| Compound | Symmetry | Case | Method | Remark | Result |
|---|---|---|---|---|---|
| La_Hf–V_O defect pair at a 90° head-to-tail domain wall on the (011) plane of ferroelectric HfO2 (Pca21) | - | a twin that exchanges b and c, by the operation (a,c,b), charge +1, defect at (0.5, 0, 0.5) and (0.25, -0.25, 0.75) of the non-polar parent's cell, 3-fold O site, one defect per 74 Å² of wall | HSE06 on r2SCAN+rVV10 geometries | not checked against measurements; the periodic cell distorts the wall's potential step; the wall slides freely from some places; uncorrected for its images' field, which can attract the wall | binding energy to the wall (positive if they attract) 0.847 eV |
| polar orthorhombic (Pca21) HfO2 with Er on 18.8% of the cation sites and compensating vacancies on 4.69% of the O sites | - | fully relaxed, one Hf26Er6O61 special quasirandom structure (SQS), single-domain, x_1 along the long axis and x_3 along P, with P referenced to fluorite | GGA-PBEsol | not checked against measurements; the polar phase is strongly distorted | piezoelectric constant d31 6.0 pm/V; piezoelectric constant d32 -0.1 pm/V; piezoelectric constant d15 7.8 pm/V; piezoelectric constant d24 11.3 pm/V |
| reaction H3PO4 + SiF(OH)2(NHSiH3) → SiH3(NH2) + SiF(OH)2(OP(O)(OH)2) in water | - | non-ionized species at 1 mol·L⁻¹ in pure water, solvent not modeled explicitly | LC-ωPBE-D3(BJ)/SMD//B3LYP-D4 | checked against only a few measurements | Gibbs energy of reaction at 25 °C -20.7 kJ/mol |
| a-InGaZnO4 obtained at a quenching rate of 270 K ps⁻¹ | - | interstitial H (charge 0; as H on metal; nearest metals Zn at 1.7 Å, Zn at 1.7 Å, Zn at 2.6 Å, Zn at 2.7 Å and Zn at 3.0 Å) | LAK on r2SCAN geometries | not checked against measurements; a learned potential made the glass; this form is never the stable one in HSE06 | standard deviation of the whole ESR pattern from In, Ga and H hyperfine splittings 9.7 mT; standard deviation of the whole ESR pattern from In, Ga and H hyperfine splittings (without the nucleus that adds most) 3.2 mT; participation ratio of the spin (as a share of a cell of about 170 atoms) 0.048 |
| α-quartz SiO2(0001) with a silanol number of 9.7 OH/nm² (all geminal) | - | etch step (*O)2SiF(OH) + HF(g) → (*O)2SiF2 + H2O(g) (HF replacing OH), computational cell spanning 1.44 nm² in the surface plane | r2SCAN+rVV10 | not checked against measurements | adsorption energy before reaction (negative if bound) -0.56 eV; reaction energy (from the separated reactants to the separated products) 0.09 eV; reaction energy (from the separated reactants to the adsorbed products, before desorption) -0.23 eV; desorption energy of the gaseous product 0.32 eV |
| M-phase (P21/c) Hf0.5Zr0.5O2 (100) film with 6 layers of metal ions and vacuum on both sides | - | alternating Hf and Zr planes, in-plane lattice parameters relaxed, as-cut areas used, clean surfaces | HSE06 on r2SCAN+rVV10 geometries | not checked against measurements | surface energy (mean of both faces) 1.71 J/m2; energy relative to the bulk monoclinic (P21/c) phase 487.2 meV per cation; magnitude of the difference between its faces' vacuum levels 0.00 eV |
| the fifth intermediate in the aqueous cleavage of the Si-O bond of SiF3-OPO(OH)2 (a cluster model of phosphosilicate glass) by HF2⁻ | - | 3 further explicit waters, etchant at 1 mol/L, associative path; at this point: adduct | ωB97M-V/SMD//B3LYP-D4 | - | Si-O Wiberg bond order (bond to the leaving group) 0.47; intrinsic atomic orbital charge on the central Si 1.99 e; intrinsic atomic orbital charge on the leaving O -0.98 e |
| OCHNCHO/Cu(111) adsorption system | - | - | optB88-vdW//rev-vdW-DF2 | the same calculation in rev-vdW-DF2 missed its lab check | formation energy (against H2O(g), CH4(g), NH3(g) and H2(g)) 2.90 eV |
| cleavage of the TaCl–NH2 bond in gas-phase TaCl(NH2) | - | - | CCSD(T)//ωB97X-D3(BJ) | not checked against measurements; a ground state's spin is unsure | bond dissociation energy at 0 K 4.56 eV |
| gas-phase dissociative electron attachment e⁻ + BCl2(NHMe) → BCl2 + NHMe⁻ | - | - | r2SCAN-D4//ωB97X-D3(BJ) | not checked against measurements | thermochemical threshold energy at 0 K 4.98 eV |
| gaseous VCl3I⁻ | - | anion of: trichloroiodovanadium | ωB97M-V//ωB97X-D3(BJ) | - | ground-state spin multiplicity 3 |
| amorphous In-Ga-O with In:Ga = 1:5 | - | In atom (neighbours O at 2.07, 2.10, 2.14 and 2.18 Å; nearest metal Ga at 2.90 Å; 3.94 Å from the defect) with the most spin in its sphere at an O vacancy holding one H (charge 0; as H on metal; the missing O was bonded to 1 In and 2 Ga; nearest metals Ga at 1.8 Å, In at 2.1 Å, Ga at 2.7 Å, Ga at 3.5 Å and Ga at 3.6 Å) | r²SCAN | a learned potential made the glass; it may ionize in a larger cell; this form is never the stable one in HSE06 | net s spin on the atom (in its PAW sphere) 0.150 electrons; net p spin on the atom (in its PAW sphere) 0.050 electrons; net d spin on the atom (in its PAW sphere) 0.003 electrons |
| W-site Ga in free-standing 2H-WSe2 single layer | - | - | HSE | such sites, shapes and spins missed their lab check | distance from the Ga atom to its nearest neighbour, Se (charge +1) 2.55 Å; Bader charge of the Ga atom (charge +1) 1.14 e; distance from the Ga atom to its nearest neighbour, Se (charge 0) 2.57 Å; Bader charge of the Ga atom (charge 0) 1.16 e; distance from the Ga atom to its nearest neighbour, Se (charge -1) 2.54 Å; Bader charge of the Ga atom (charge -1) 1.17 e |
| Si2N2O on (001)-oriented Si | - | model's 5 Si atoms bonded to two Si, one N and one O in the Si in a stack | PBEsol on HSE06 geometries | atoms' shifts narrowly missed their lab check; one small model of the interface; the frozen core made Si's shifts 12% too large in test molecules | mean initial-state Si 2p binding-energy shift (relative to the mean line inside the Si) 1.02 eV; lowest initial-state Si 2p binding-energy shift (relative to the mean line inside the Si) 0.70 eV; highest initial-state Si 2p binding-energy shift (relative to the mean line inside the Si) 1.30 eV |
| transfer of one hydrogen atom from CH3OH* to the surface, leaving CH2OH*, on Ru(0001) initially covered with 1.3 EtCp groups/nm² | - | 1.59 nm² of surface per periodic cell | optB88-vdW//rev-vdW-DF2 | the same calculation in rev-vdW-DF2 missed its lab check on clean surfaces' barriers | activation barrier from the adsorbed reactant 0.85 eV; reverse activation barrier from the separately adsorbed products 0.91 eV |
| Ga3PdSr | Cmcm | r2SCAN-optimized geometry with lattice parameters c < a < b | r2SCAN + Boltzmann transport with a constant relaxation time | this method missed its lab check on Hall coefficients for a constant mean free path; a component's sign depends on the scattering that is assumed | ordinary weak-field Hall coefficient at 295 K (negative if electron-like) (field along a) 1.92 ×10⁻¹⁰ m³/C; ordinary weak-field Hall coefficient at 295 K (negative if electron-like) (field along b) -0.952 ×10⁻¹⁰ m³/C; ordinary weak-field Hall coefficient at 295 K (negative if electron-like) (field along c) -1.37 ×10⁻¹⁰ m³/C; ordinary weak-field Hall coefficient at 295 K (negative if electron-like) (averaged over directions) -0.136 ×10⁻¹⁰ m³/C |
| O at the [1-10] Σ11 (332) symmetric tilt grain boundary in bcc Mo | - | 1 solute atom per 0.93 nm² | GGA-PBEsol | only its sign in r2SCAN was checked against measurements | Rice-Wang change in the work of separation per solute atom (negative if embrittling) (solute left where the cleavage finds it) -1.04 eV |
| Te-substituted anatase TiO2 (1 Te on Ti sites per 16 formula units) | - | stress-free, space group C2, the ideal anatase cell's axes a ≤ b | r2SCAN+rVV10 | not checked against measurements; functionals give different space groups | lattice constant a 3.797 Å; lattice constant b 3.797 Å; lattice constant c 9.619 Å; volume per formula unit 34.67 Å³; largest deviation of a cell angle from 90° 0.5 degrees |
| m-hafnia | - | interstitial carbon atom, total magnetic moment 0 μB for q = +4 and 1 μB for q = +3, metastable configuration at q = +4 | HSE06 + one-dimensional multiphonon theory | one charge is never the lowest (negative U); the host also self-traps holes; the repulsion is overstated; such values missed their lab check badly, and real capture can be far faster | direct multiphonon capture cross-section at 300 K (hole capture at charge +3) 1.1e-21 cm²; direct multiphonon capture cross-section at 150 K (hole capture at charge +3) 7.4e-24 cm²; direct multiphonon capture cross-section at 450 K (hole capture at charge +3) 1.1e-20 cm²; direct multiphonon capture coefficient at 300 K (hole capture at charge +3) 7e-15 cm³/s; activation energy of the capture cross-section near 300 K (hole capture at charge +3) 0.16 eV |
| the aqueous oxidation of the Ge-Ge bond of GeF3-GeH3 (a cluster model of germanium) by HO2⁻ | - | 3 further explicit waters, etchant at 1 mol/L, multistep oxidation | PBE0-D3(BJ)/SMD//B3LYP-D4 | this method missed its lab check | Gibbs energy of the reactant complex relative to the separated reactants (25 °C) 33.4 kJ/mol; Gibbs energy of the first intermediate relative to the separated reactants (adduct, 25 °C) -41.9 kJ/mol; Gibbs energy of the second intermediate relative to the separated reactants (adduct, 25 °C) -16.8 kJ/mol; Gibbs energy of the third transition state relative to the separated reactants (Ge-O breaks and 2 H transfers, 25 °C) 5.5 kJ/mol; Gibbs energy of the third intermediate relative to the separated reactants (adduct, 25 °C) -53.9 kJ/mol; Gibbs energy of the fourth intermediate relative to the separated reactants (adduct, 25 °C) 10.2 kJ/mol |
| As dangling bond (back-bonded to two Ga and one In) near the Al2O3/In0.5Ga0.5As(110) interface | - | 1.0 Å into the In0.5Ga0.5As from interface 1, the upper (110) face of In0.5Ga0.5As against Al2O3, total charge 0, reaction: As• + H2 → As-H + H | RPBE | one path at one site in one model; the released atom ends up bonded, not free; not checked against measurements | reaction energy from separated reactants to separated products 2.95 eV |
| zinc-blende indium phosphide | F-43m | gallium incorporated on the phosphorus sublattice, total magnetic moment 0 μB for q = +4 and 1 μB for q = +3, metastable configuration at q = +3 | DD-r2SCAN | it has rearranged away from the named sites; one charge is never the lowest (negative U); such values missed their lab check | relaxation energy (charge +4, from the geometry of charge +3) 0.37 eV; Huang Rhys factor (charge +4, from the geometry of charge +3) 34; effective phonon energy (charge +4, along the +4/+3 configuration coordinate) 10 meV; relaxation energy (charge +3, from the geometry of charge +4) 0.22 eV; Huang Rhys factor (charge +3, from the geometry of charge +4) 20; effective phonon energy (charge +3, along the +4/+3 configuration coordinate) 10 meV |
| Rh | Fm-3m | step along [010] on the (100) surface, unreconstructed, one layer high, from the vicinal (401) surface with terraces 7.5 Å wide | RPBE on rescaled PBEsol geometries | the same calculation in r2SCAN+rVV10 missed its lab check | step formation energy per period 347 meV; step formation energy per length 90.1 meV/Å |
| gas-phase ion-pair dissociation e⁻ + GaClI → GaI⁺ + Cl⁻ + e⁻ | - | - | CCSD(T)//ωB97X-D3(BJ) | not checked against measurements | thermochemical threshold energy at 0 K 7.71 eV |